Compound; Symmetry; System; Functional; Result
Cu (copper); No. 225; pair of substitutional ruthenium atoms on the Cu sublattice, 108-site supercell, pair separation 4.39 Å, lattice-site separation 4.37 Å, 2 common host neighbors; r2SCAN; "change in the relaxation volume on pairing 0.0 Å³; largest displacement of a host atom 0.04 Å; Bader charge of Ru -0.25 e; shortest Ru-Cu distance 2.55 Å; displacement of Ru off the lattice site 0.01 Å"
Al (aluminum); No. 225; pair of boron and nitrogen interstitials, pair at 1.52 Å in a cell of 108 lattice sites, bridged by 3 host atoms, 6 Al in the first shell of B, 4 in that of N; r2SCAN; "change in the relaxation volume on pairing -2.3 Å³; largest displacement of a host atom 0.28 Å; Bader charge of B -1.83 e; shortest B-Al distance 2.14 Å; Bader charge of N -2.61 e; shortest N-Al distance 1.92 Å"